Calculated properties

SrTi2SnS6 (space group P4/mmm) (at 6 GPa) was studied in MS2, where its density of states within about 0.2 eV of the Fermi energy equals 0.211 states/eV per atom.
monoclinic zirconium titanium oxide (ZrTiO4) (space group No. 8) (+1.6% [010] uniaxial strain, lateral dimensions fixed) was studied in DFT (PBEsol), where its E(ε) − E(0) equals 2.281 meV/atom and its axial stress under uniaxial loading (tensile positive) equals 3.829 GPa.
Within DFT (PBEsol), PbSiGe6 (space group Amm2) (+1.6% uniaxial strain along [010]) is found to have an E(ε) − E(0) of 2.081 meV/atom and an axial stress under uniaxial loading (tensile positive) of 1.371 GPa.
Within DFT (PBE), tetragonal intermetallic Ca4ZnBi (space group No. 99) is found to have a volume per atom of 33 Å³ per atom.